DFT results

[ωB97M-V//r²SCAN+rVV10 with a CCSD(T) cluster correction] hydroxylated α-quartz SiO2(0001) with 9.7 geminal silanols per nm², etch step (*O)2SiF2 + HF(g) + HF(g) → (*O)SiF3 + *OH + HF(g) (HF breaking the Si-O back bond, with a second HF as the proton's relay), 1.44 nm^2 surface supercell (remark: not checked against measurements; a better way to the gas may need less): energy change on desorption of the gaseous product = 0.33 eV